1. Pd3Ag4 in Immm: PET-MAD-S 1.6 (machine-learned potential) formation enthalpy 0.0 eV per atom
2. Bi2S2Te in R-3m, #166, two-dimensional (2D) nanosheet, 2 layers: HISS+SOC ionization potential 6.5 eV